- CuS$_3$Sc$_5$Se$_5$ in Cm, #8: HSE06 average distance between S and its 4 nearest neighbours 2.567 angstrom, average distance between Se and its 4 nearest neighbours 2.648 angstrom